Crystal & Space group & Method & Density of electronic states at εF [per eV per atom] \\
\hline
La2RuPt & P4/mmm & DFT (r2SCAN) & 0.27 \\
Ni2ZnIn & Fm-3m & DFT (r2SCAN) & 0.51 \\